Computed values

crystal, space group, system, theory, remark, highest phonon wavenumber at q = 0 (without LO–TO splitting) [cm^-1]
In₂O₇Ti₂, C2/m, -1% biaxial strain in the (001) plane, DFT-HSE06, without LO-TO splitting, 904
F₂K₃N₄Rb, Cm, at 5 GPa, DFT-PBEsol, without LO-TO splitting, 1921
CoGaNiTi, I4̄m2, at 4 GPa, DFT-PBEsol, without LO-TO splitting, 313
AlIn₃Se₆, R3, -1.5% biaxial strain in the (0001) plane, DFT-r2SCAN, without LO-TO splitting, 265
LaZnCu4, F-43m, -, DFT-HSE06, without LO-TO splitting, 232
AsB₅P₃Sb, R3m, +3.6% shear strain between [1-100] and [0001], PET-OMat-S (machine-learned potential), without LO-TO splitting, 778
Pd₇Y, Fm3̄m, -, DFT-PBEsol, without LO-TO splitting, 217
Cd₂O₄Pt, Pbam, on the lattice of Ca2PtO4, DFT-r2SCAN, without LO-TO splitting, 591
Ag₂Li₂S₄Ti, C222, -, HSE12s+SOC, without LO-TO splitting, 443
wurtzite BeS, P6₃mc, "+1.5% biaxial strain in the (11-20) plane, other dimensions held", DFT-r2SCAN, without LO-TO splitting, 583
MnCo2Ga3, P4/mmm, -1.2% biaxial strain in the (110) plane, DFT-PBEsol, without LO-TO splitting, 272
AgNi₄Zn₅, P4/mmm, -, DFT-PBEsol, without LO-TO splitting, 262